Na4In3I13 (space group R3m, #160) by PBE -> net magnetization 0.0 μB per atom
Li4Cu2Te3 (space group I4/mmm, #139) by r2SCAN+rVV10 -> net magnetization 0.0 μB per atom